DFT results

* Al5Fe4Pt in #123: rMS-RPBEl electronic DOS in a window of about ±0.2 eV centered on the Fermi energy 0.772 states/eV per atom, spin polarisation of the electronic states near the Fermi level -58.55 %, maximum spin magnetic moment on a single atom 0.750 μ_B
* Sc4ZrAg5 in P4/mmm: DFT-LDA electronic DOS in a window of about ±0.2 eV centered on the Fermi energy 0.982 states/eV per atom
* D022-Ni3Ti: r²SCAN electronic DOS in a window of about ±0.2 eV centered on the Fermi energy 0.711 states/eV per atom, Fermi-surface average of vF 2.412 10⁵ m/s
* NiPd2Si4 in #12, uniaxially strained by +1.6% along [100]: DFT-LDA electronic DOS in a window of about ±0.2 eV centered on the Fermi energy 0.342 states/eV per atom
* CaCoGe in C2/m, at 6 GPa: r²SCAN electronic DOS in a window of about ±0.2 eV centered on the Fermi energy 0.595 states/eV per atom, modulus of rigidity (Hill average) 39.38 GPa, modulus of elasticity (Hill average) 100.1 GPa, enthalpy with the P4/nmm phase taken as zero 116.5 meV/atom, Voigt-Reuss-Hill Poisson ratio ν_VRH 0.271, longitudinal wave speed cL in a polycrystal 4.878 km/s
* TaTiW2 in #225: HSE electronic DOS in a window of about ±0.2 eV centered on the Fermi energy 0.914 states/eV per atom, Fermi-surface average of vF 6.868 10⁵ m/s
* rock salt GaTe in #225, uniaxially strained by +0.75% along [001]: r²SCAN electronic DOS in a window of about ±0.2 eV centered on the Fermi energy 0.396 states/eV per atom, Fermi-surface average of vF 11.34 10⁵ m/s, strain energy Es 0.116 meV/atom, axial stress under uniaxial loading (tensile positive) 0.396 GPa
* Cu2Te in #63, ε_biax = +2% in the (010) plane: r2SCAN+D4+SOC electronic DOS in a window of about ±0.2 eV centered on the Fermi energy 0.403 states/eV per atom, strain energy Es 2.058 meV/atom, mean in-plane normal stress in the tension-positive convention 0.816 GPa
* La3Pt3InGaSn in Pm, -4.5% biaxial strain in the (100) plane: HSE electronic DOS in a window of about ±0.2 eV centered on the Fermi energy 0.449 states/eV per atom, strain energy Es 52.44 meV/atom, mean in-plane normal stress in the tension-positive convention -8.439 GPa
* CoFeNi2 in #139, ε_biax = +2.4% in the (001) plane: GGA-PBEsol electronic DOS in a window of about ±0.2 eV centered on the Fermi energy 0.788 states/eV per atom, Fermi-surface average of vF 3.010 10⁵ m/s, spin polarisation of the electronic states near the Fermi level -61.69 %, maximum spin magnetic moment on a single atom 2.744 μ_B, strain energy Es 11.46 meV/atom, mean in-plane normal stress in the tension-positive convention 7.050 GPa
* C2PdTb in #38, constrained to the TbNiC2 lattice: HSE electronic DOS in a window of about ±0.2 eV centered on the Fermi energy 0.171 states/eV per atom, spin polarisation of the electronic states near the Fermi level 2.81 %, maximum spin magnetic moment on a single atom 5.992 μ_B
* Ag5Nb in #123, constrained to the ZrAg5 lattice: TM electronic DOS in a window of about ±0.2 eV centered on the Fermi energy 0.554 states/eV per atom
* Mo4NbW in #65: MS-B86bl electronic DOS in a window of about ±0.2 eV centered on the Fermi energy 0.487 states/eV per atom
* A15 PdV3 in #223, +3.6% shear, axes [110] and [001]: r2SCAN+SOC electronic DOS in a window of about ±0.2 eV centered on the Fermi energy 1.484 states/eV per atom, strain energy Es 3.771 meV/atom, shear stress component 2.514 GPa
* Co3Mn4Pt in #123: r²SCAN electronic DOS in a window of about ±0.2 eV centered on the Fermi energy 0.661 states/eV per atom, spin polarisation of the electronic states near the Fermi level 82.47 %, modulus of rigidity (Hill average) 103.1 GPa, modulus of elasticity (Hill average) 262.9 GPa, elastic constant C11 302.9 GPa, elastic constant C12 138.8 GPa
* Mo2NbSi2V3 in #25: GGA-PBEsol electronic DOS in a window of about ±0.2 eV centered on the Fermi energy 0.683 states/eV per atom
* AgTa in #123: DFT-LDA electronic DOS in a window of about ±0.2 eV centered on the Fermi energy 0.917 states/eV per atom, Fermi-surface average of vF 5.279 10⁵ m/s
* TaFeGa5 in P4/mmm, -1.5% biaxial strain in the (001) plane: DFT-LDA (remark: doubtful: the k-mesh, or the interpolation on it, may be too coarse) electronic DOS in a window of about ±0.2 eV centered on the Fermi energy 0.452 states/eV per atom
* AuMg4PtRh2 in #166: MS0 electronic DOS in a window of about ±0.2 eV centered on the Fermi energy 0.146 states/eV per atom
* Ti3Co2RuSi3 in Amm2: r²SCAN (remark: doubtful: the average over energy may be far from the value at the Fermi level itself, and can even change the other way) electronic DOS in a window of about ±0.2 eV centered on the Fermi energy 0.559 states/eV per atom
* Pd8SeS in P-4, +1.6% uniaxial strain along [100]: GGA-PBEsol electronic DOS in a window of about ±0.2 eV centered on the Fermi energy 0.489 states/eV per atom, strain energy Es 1.642 meV/atom, axial stress under uniaxial loading (tensile positive) 2.175 GPa
* CoCuIrRh in #156: revTPSS electronic DOS in a window of about ±0.2 eV centered on the Fermi energy 0.894 states/eV per atom, Fermi-surface average of vF 3.687 10⁵ m/s, spin polarisation of the electronic states near the Fermi level 7.43 %, maximum spin magnetic moment on a single atom 1.950 μ_B
* NiOS2Sr in #63: AM05 electronic DOS in a window of about ±0.2 eV centered on the Fermi energy 0.587 states/eV per atom
* Ba2PtNi3 in R-3m, -2% uniaxial strain along [0001]: HSE electronic DOS in a window of about ±0.2 eV centered on the Fermi energy 0.131 states/eV per atom, strain energy Es 2.090 meV/atom, axial stress under uniaxial loading (tensile positive) -1.819 GPa